DFT results

trigonal ZrNb₂Ba₃O₉ in P3̄m1
functional: SevenNet-0 (machine-learned potential)
B_0: 154 GPa

C14H24Si2 in C2/m
functional: LDA
computed E_gap: 4.64 eV

orthorhombic SnTa₅ in Cmmm
functional: GGA-PBEsol
V/N: 18.1 Å3/atom

Ni3Al in Cmmm
functional: WC
remark: doubtful
mean Fermi speed: 2.298 10⁵ m/s